{"compound": "intermetallic PdCo", "space_group": "R-3m", "system": "(0001) plane strained biaxially by -2.25%, remaining dimensions unchanged", "method": "AM05", "remark": "not the ground state", "net magnetization [μ_B/atom]": 0.00, "measured": "unstrained PdCo (phase not stated): saturation moment per atom 1.16 μB"}